| crystal | space group | case | theory | P-wave modulus M as provided to AMSET [GPa] |
|---|---|---|---|---|
| CdSiAsP | I212121, orthorhombic | - | strained cells' stresses (r2SCAN) | 127 |
| AgCd2AlS4 | I-42m, tetragonal | - | strained cells' stresses (r2SCAN) | 89 |
| ordered ZnTe0.25S0.75 | Pmn21, orthorhombic | temperature: 600, bands: hse06, carriers: holes, doping: 19 | strained cells' stresses (r2SCAN+rVV10) | 114 |
| ZnIn2SnP4 | I-4, tetragonal | temperature: 600, bands: hse06, carriers: holes, doping: 19 | strained cells' stresses (r2SCAN) | 122 |
| LaSc3Se6 | P21/m, monoclinic | - | strained cells' stresses (r2SCAN) | 111 |
| RbK2Au3P2 | R-3m, rhombohedral | - | strained cells' stresses (r2SCAN+rVV10) | 46 |
| chalcopyrite CuGaTe2 | I-42d | temperature: 600, bands: hse06, carriers: holes, doping: 19 | strained cells' stresses (r2SCAN) | 92 |
| Cu2ZnSiSe2S2 | P1, triclinic | temperature: 600, bands: hse06, carriers: holes, doping: 19 | strained cells' stresses (r2SCAN) | 125 |
| LiZn2InTe4 | I-42m | - | strained cells' stresses (r2SCAN+rVV10) | 62 |
| CaIn2P2 | P63/mmc, hexagonal | temperature: 600, bands: hse06, carriers: holes, doping: 19 | strained cells' stresses (r2SCAN+rVV10) | 116 |
| NaCd4P3 | R-3m, rhombohedral | - | strained cells' stresses (r2SCAN+rVV10) | 84 |
| Bi2Se2S | Pnma, orthorhombic | - | strained cells' stresses (r2SCAN+rVV10) | 56 |